[r²SCAN] Al2 Ga3 Sc1 (P3̄m1): E_f = -0.3 eV/atom
[r²SCAN] antiperovskite Tb₃InN: E_f = -1.2 eV/atom